With rev-vdW-DF2, we obtain for the reaction MoO2(NH)Cl2* + H* → MoO2(NH)Cl* + HCl* on Mo/N-terminated β-Mo2N(001) (remark: this method puts whole depositions too far uphill; the program warned about an electronic state) a reaction energy relative to isolated adsorbed species, without coadsorbate interactions of 0.79 eV.